Calculations on an O atom (bonded to 2 Ga and 1 Zn; 3.12 Å from the defect) at an O vacancy holding two H (charge +2; as one H on metal and a hydroxyl; the missing O was bonded to 2 In and 1 Ga; nearest metals Ga at 1.8 Å, In at 2.3 Å, In at 2.4 Å, Ga at 3.2 Å and In at 3.4 Å) in low-density a-InGaZnO₄ model with ρ = 5.24 g·cm⁻³ with LAK on r2SCAN geometries (remark: such values missed their lab check; a learned potential made the glass) yield a C_Q (e²qQ/h) of ¹⁷O of -4.51 MHz. With rev-vdW-DF2, we obtain for Pt(CH₂CHCH₂)(CH₂CHCH) dissociation into Pt(CH₂CHCH₂) and CH₂CHCH on the Si-terminated (011) surface of PtSi (lattice axes b < a < c) (remark: this method missed its lab check; the barrier may be far too high, as the path may not begin at the reactant's lowest pose; DFT didn't follow the whole path) a forward barrier E_a,fwd, referenced to the adsorbed reactant of 0.86 eV. Calculations on the gas-phase dissociative ionization e⁻ + C3H8 → iPr⁺ + H + 2 e⁻ (parent molecule: propane) with ωB97M-V//ωB97X-D3(BJ) yield a thermodynamic threshold (T = 0 K) of 11.37 eV. Calculations on the reaction O-H* + Ru(chd)(CO)3 → O-Ru(CO)3(chd·H)* (Ru(chd)(CO)3 = tricarbonyl(1,3-cyclohexadiene)ruthenium) at a full inhibitor layer of acetic acid (bound by AcOH + OH* → C2H3O2* + H2O; 0.7 per nm²) on methylated amorphous SiO₂ with 2.8 Si-CH₃/nm² and 1.4 OH/nm² (model of SiOCH) (A = 1.45 nm² per cell) with HSE06-D3(BJ)//r2SCAN+rVV10 (remark: not checked against measurements; one patch of a glass that a learned potential made; the slab may have a lower form) yield a reaction energy with the products still adsorbed, referenced to the separated reactants of 1.96 eV. Calculations on cyclic C(C)CCHCHCH adsorbed on the Ir(211) surface with r2SCAN+rVV10//rev-vdW-DF2 (remark: the same calculation in rev-vdW-DF2 missed its lab check) yield a formation energy referenced to gas-phase CH₄ and H₂ of 6.18 eV. Calculations on a substitutional Ag dopant in diamond cubic Si [Fd3̄m] (charge -2, spin 1/2, about C1 symmetry, nucleus: Si with 3 Si at 2.32 to 2.36 Å and 1 Ag at 2.44 Å, with the most spin) with HSE06 (remark: the isotropic part lacks core polarization) yield an isotropic part of the ²⁹Si hyperfine tensor of -204 MHz and a ²⁹Si anisotropic hyperfine parameter b (with A∥ = a + 2b) of -30.7 MHz. Calculations on SiH₄ on Ni/Si-terminated NiSi(111) with preadsorbed acac (1.9 nm⁻²) (1.54 nm² cell, acac: acetylacetonate) with rev-vdW-DF2 yield a largest Si-H bond length inside the adsorbate of 1.50 angstrom. Calculations on the second transition state in the aqueous oxidation of the Ge-H bond of GeH(GeH3)F-H (a cluster model of germanium) by HO2⁻ (3 further explicit waters, etchant at 1 mol/L, multistep oxidation; at this point: H-O forms, Ge-H breaks and O-O breaks) with B3LYP-D4/C-PCM yield a r(Ge–H_leaving) of 1.701 angstrom and a magnitude of the unstable-mode frequency of 823 1/cm.